Compound; Space group; System; Method; Remark; Result
hcp Fe; P63/mmc; +2% uniaxial strain along [1-100]; PBEsol+DMFT; -; "largest persistent d-electron local moment in the paramagnet 0.345 Bohr magnetons; instantaneous d-shell moment (maximum over sites) 1.866 Bohr magnetons; quasi-particle mass in units of the bare band mass 1.567"
In3GaSe4; P3m1; -1.6% uniaxial strain along [11-20]; r2SCAN+D3(BJ); -; ⟨ε⊥⟩ 0.421 %
GaIn6ScN8; P3m1; -; LDA; -; average electron effective mass 0.08 m_e
FeCuCaGe2; I-4m2; -2.4% (001) biaxial strain; PBEsol; not the ground state; strain along the (001) plane normal 2.572 %